GeSi2O6 in C2 by PBEsol => lattice constant a 8.659 Å, lattice constant b 4.922 Å, lattice constant c 5.505 Å
Pt2Si in I4/mmm by PBEsol => lattice constant a 3.929 Å, lattice constant c 5.946 Å, density 15.13 g/cm³, mean distance to the nearest neighbour 2.464 Å, shortest distance between two atoms 2.464 Å; vs experimental value: a = 3.93, c = 5.91 Å (tetragonal), density 16.268 g/cm³ (X-ray)
HfZr3S8 in P-3m1 by PBE+D3(BJ) => lattice constant a 7.257 Å, lattice constant c 5.731 Å, density 4.502 g/cm³, mean distance to the nearest neighbour 2.547 Å, mean spacing of the layers 5.731 Å
kesterite-type CZTSe, Mn_Cu (site 1 of 2), +2.4% (001) epitaxial strain, dopant fraction 1/8 by PBEsol => lattice constant a 5.802 Å, lattice constant c 11.09 Å, mean distance from the doped site to its 4 nearest neighbours 2.486 Å, change in volume per atom 1.127 %
ordered Cd0.5Zn0.5S0.5Se0.5 in R3m, Te_Se, 1/7 substitution by LDA => lattice constant a 4.031 Å, lattice constant c 19.77 Å, mean distance from the doped site to its 4 nearest neighbours 2.623 Å, change in volume per atom 1.552 %
Co3PdSi4 in R3, Ru substituting for Co, 1 in 12 by PBEsol => lattice constant a 6.350 Å, lattice constant c 7.904 Å, mean distance from the doped site to its 13 nearest neighbours 2.619 Å, change in volume per atom 1.253 %
ordered Sn0.4Ge0.6 in Cm, In_Sn (next to 1 Ge and 3 Sn), 12.5% In-doped by PBEsol => lattice constant a 22.29 Å, lattice constant b 4.171 Å, lattice constant c 6.077 Å, mean distance from the doped site to its 4 nearest neighbours 2.740 Å, change in volume per atom -0.525 %
ordered In0.5Al0.5As0.5P0.5 in Pmm2 by PBEsol => lattice constant a 4.067 Å, lattice constant b 4.092 Å, lattice constant c 5.766 Å
Pt3Se4Te2 in P3m1 by PBE+D3(BJ) => lattice constant a 3.876 Å, lattice constant c 14.60 Å
Ti2AuCuSi4 in P-4m2 by PBEsol => lattice constant a 3.623 Å, lattice constant c 8.639 Å
ordered MgSn0.5Si0.5N2 in I-4, S_N, 25% S-doped by PBEsol => lattice constant a 4.949 Å, lattice constant c 9.404 Å, mean distance from the doped site to its nearest neighbour 2.297 Å, change in volume per atom 17.75 %
ordered AlP0.6As0.4 in R3m, Sn_As (site 1 of 2), 1/6 substitution by r²SCAN => lattice constant a 3.939 Å, lattice constant c 48.74 Å, mean distance from the doped site to its 4 nearest neighbours 2.597 Å, change in volume per atom 1.893 %